Computed values

We ran r2SCAN on P substituting for C in TaSiC2 in P-4m2 (1 in 16) and found that its density of states N(E) averaged over approximately EF ± 0.4 eV is 0.419 states/eV per atom.
When MgLuIn3Ga3 in P-4m2 is calculated with PBEsol, the density of states N(E) averaged over approximately EF ± 0.4 eV is 0.430 states/eV per atom.
We ran LAK on a neutral Mg-site vacancy (V_Mg) (next to 10 Mg and 2 Sn) in Mg₆SnAs in Amm2, No. 38 (32-atom host supercell) and found that its density of states N(E) averaged over approximately EF ± 0.4 eV is 0.324 states/eV per atom.
We ran r2SCAN on Ti in Fm-3m and found that its density of states N(E) averaged over approximately EF ± 0.4 eV is 1.493 states/eV per atom.
We ran PBE on Se incorporated on the S sublattice (Se_S) in NiS (nickel sulphide) in P3̄m1, No. 164 (1 of 18 replaced) and found that its density of states N(E) averaged over approximately EF ± 0.4 eV is 0.750 states/eV per atom.
We ran GFN1-xTB (tight binding) on TaSi₃C₄ in P3m1, No. 156 and found that its density of states N(E) averaged over approximately EF ± 0.4 eV is 0.310 states/eV per atom.
We ran PBE on Sn incorporated on the Zn sublattice (Sn_Zn) in Zn₂Al₅ in C2/m, No. 12 (+1.5% biaxial strain in the (001) plane (cubic {311}), 1 in 10 substituted) and found that its density of states N(E) averaged over approximately EF ± 0.4 eV is 0.369 states/eV per atom.
When a neutral S-site vacancy (V_S) (site 3 of 4) in NbMoS₄ in R3m, No. 160 (24-atom host supercell) is calculated with PBE+D3(BJ), the density of states N(E) averaged over approximately EF ± 0.4 eV is 0.466 states/eV per atom.
When Au incorporated on the Zn sublattice (Au_Zn) in C15 HfZn₂ in Fd3̄m, No. 227 (1 of 16 replaced) is calculated with PBE, the density of states N(E) averaged over approximately EF ± 0.4 eV is 0.913 states/eV per atom.
When a neutral Ga-on-Lu antisite defect (Ga_Lu) in LuGa₃ in Pm3̄m, No. 221 (32-atom host supercell) is calculated with r2SCAN, the density of states N(E) averaged over approximately EF ± 0.4 eV is 0.328 states/eV per atom.
We ran PBEsol on a neutral Ti-site vacancy (V_Ti) in TiTa₃Al₂C₂ in P3m1, No. 156 (32-atom host supercell) and found that its density of states N(E) averaged over approximately EF ± 0.4 eV is 0.338 states/eV per atom.
We ran PBEsol on a neutral N-site vacancy (V_N) in Ta₂W₂CN in P2/m, No. 10 (24-atom host supercell) and found that its density of states N(E) averaged over approximately EF ± 0.4 eV is 0.490 states/eV per atom.